Computed values

According to r2SCAN with semicore states, an O atom (bonded to 2 In and 2 Zn at 1.98 to 2.21 Å) in amorphous oxide of In and Zn in the atomic ratio 1:3 (no defects, quench #2) (remark: such values missed their lab check; a learned potential made the glass) has a ¹⁷O quadrupolar coupling constant C_Q of 1.43 MHz. At the DFT-HSE06 level, Y,Ta-codoped polar orthorhombic HfO<sub>2</sub> (Pca2₁) with 6.25% Y and 6.25% Ta on the cation sites (unstressed, disorder represented by a single Hf<sub>28</sub>Y<sub>2</sub>Ta<sub>2</sub>O<sub>64</sub> quasirandom cell) (remark: not checked against measurements) shows a Hill-averaged bulk modulus of 214 GPa and an isotropic aggregate shear modulus, (G<sub>V</sub> + G<sub>R</sub>)/2 of 115 GPa.